Q: What does DFT-HSE06 give for V6CN2 (space group P-31m)?
A: The computed band gap E_g is 0.00 eV.

Q: What does DFT-PBEsol give for SrThI6 (space group R-3)?
A: The B_0 is 11 GPa.

Q: What does DFT-PBEsol give for rhombohedral BaLi4Sb2 (space group R-3m)?
A: The B_0 is 31 GPa.

Task: estimate the DFT-HSE06 result for rhombohedral KLaS2 (space group R-3m) (uniaxially strained by +1.5% along [1-100]) (remark: without LO-TO splitting).
Answer: highest-frequency Γ mode without LO–TO splitting 242 cm^-1